Simulation summary

Calculations on a Zn atom (bonded to 5 O; 3.78 Å from the defect) at an O vacancy holding two H (charge 0; as two H on metals; the missing O was bonded to 4 In; nearest metals In at 2.1 Å, In at 2.3 Å, In at 2.3 Å, In at 2.5 Å and Zn at 3.5 Å) in low-density amorphous InGaZnO4 (5.53 g/cm³) with DFT-r2SCAN (remark: such values missed their lab check; a learned potential made the glass; the structure isn't a minimum in HSE06; the sign means little, as η is near 1) yield a C_Q(⁶⁷Zn) of -6.4 MHz and a ηQ of 0.97.